| compound | symmetry | method | calculated direct band gap [eV] | bandgap calculated with spin–orbit coupling (SOC) [eV] |
|---|---|---|---|---|
| Cs₄Ga₂S₅ | P-1 | hybrid DFT (HSE06) | 3.92 | 3.92 |
| KHS₄ | P-1 | hybrid DFT (HSE06) | 2.30 | 2.22 |